Computed values

| crystal | symmetry | functional | formation energy per atom [eV/atom] |
|---|---|---|---|
| MnCu5Al2 | #123 | DFT-r2SCAN | -0.2 |
| FrLiZnTe2 | #119 | r2SCAN+rVV10 | -1.0 |
| Y3CoPd | #11 | DFT-r2SCAN | -0.4 |
| Mg2Rh2Si | #127 | DFT-r2SCAN | -0.7 |
| Ba6Ag2O | #14 | DFT-r2SCAN | -0.7 |
| NdCo4B | #191 | DFT-r2SCAN | -0.1 |
| LaCoSi3 | #107 | DFT-r2SCAN | -0.6 |
| CePd2Sn3 | Pbcm | DFT-r2SCAN | -0.7 |
| Zn3MnS4 | #215 | DFT-r2SCAN | -1.0 |
| Zr4AuInN2 | #187 | DFT-r2SCAN | -1.2 |
| Sr2NiO3F | #107 | r2SCAN+U | -2.6 |
| YCr2Fe2 | #139 | DFT-r2SCAN | 0.3 |